Simulation summary

transition-state theory on r2SCAN+rVV10 predicts that a single In adatom at a close-packed step of Pt(100) (remark: this method missed its lab check on barriers; the program warned about an electronic state) has a terrace hopping rate per path at 25 °C of 140 s⁻¹, a terrace hopping rate per path at 100 °C of 17000 s⁻¹, a terrace hopping rate per path at 250 °C of 4.3e+06 s⁻¹ and a terrace hopping rate per path at 400 °C of 9.2e+07 s⁻¹. transition-state theory on PBEsol gives an adsorbed Hf monomer at a type-B step (triangular microfacet) on Pd(111) (remark: the same calculation in r2SCAN+rVV10 missed its lab check on barriers; the adatom is metastable, as it's lower once it enters or rearranges the surface; the program warned about an electronic state) a terrace hopping rate per path at 25 °C of 4.8e+10 s⁻¹ and a terrace hopping rate per path at 100 °C of 1e+11 s⁻¹. transition-state theory on RPBE predicts that a single Ti adatom at a close-packed step of Ni(100) (remark: the same calculation in r2SCAN+rVV10 missed its lab check on barriers) has a terrace hopping rate per path at 25 °C of 53 s⁻¹, a terrace hopping rate per path at 100 °C of 7700 s⁻¹, a terrace hopping rate per path at 250 °C of 2.2e+06 s⁻¹ and a terrace hopping rate per path at 400 °C of 5.2e+07 s⁻¹. transition-state theory on PBEsol with r2SCAN+rVV10's prefactor gives an adsorbed Ru monomer at a type-B step (triangular microfacet) on Ag(111) (remark: the same calculation in r2SCAN+rVV10 missed its lab check on barriers; the adatom is metastable, as it's lower once it enters or rearranges the surface; only a scale, as the barrier is under 3 kT) a terrace hopping rate per path at 25 °C of 5.6e+11 s⁻¹, a terrace hopping rate per path at 100 °C of 6.9e+11 s⁻¹, a terrace hopping rate per path at 250 °C of 8.9e+11 s⁻¹ and a terrace hopping rate per path at 400 °C of 1e+12 s⁻¹. transition-state theory on r2SCAN+rVV10 gives an adsorbed Ni monomer at a type-B step (triangular microfacet) on Au(111) (remark: this method missed its lab check on barriers; the adatom is metastable, as it's lower once it enters or rearranges the surface) a terrace hopping rate per path at 25 °C of 1.9e+10 s⁻¹ and a terrace hopping rate per path at 100 °C of 4.6e+10 s⁻¹. transition-state theory on PBEsol gives a W monomer at a close-packed step on V(110) (remark: the same calculation in r2SCAN+rVV10 missed its lab check on barriers; the adatom is metastable, as it's lower once it enters or rearranges the surface) a terrace hopping rate per path at 25 °C of 8.4e+06 s⁻¹, a terrace hopping rate per path at 100 °C of 9.7e+07 s⁻¹, a terrace hopping rate per path at 250 °C of 1.6e+09 s⁻¹ and a terrace hopping rate per path at 400 °C of 7.4e+09 s⁻¹. transition-state theory on RPBE with r2SCAN+rVV10's prefactor gives the Au monomer at an A step (square microfacet) on Os(0001) (remark: the same calculation in r2SCAN+rVV10 missed its lab check on barriers; only a scale, as the barrier is under 3 kT) a terrace hopping rate per path at 250 °C of 6.8e+10 s⁻¹ and a terrace hopping rate per path at 400 °C of 1.2e+11 s⁻¹. transition-state theory on r2SCAN+rVV10 predicts that a Sb monomer at a close-packed step on Ir(100) (remark: this method missed its lab check on barriers) has a terrace hopping rate per path at 25 °C of 8.3e-07 s⁻¹, a terrace hopping rate per path at 100 °C of 0.0043 s⁻¹, a terrace hopping rate per path at 250 °C of 73 s⁻¹ and a terrace hopping rate per path at 400 °C of 16000 s⁻¹.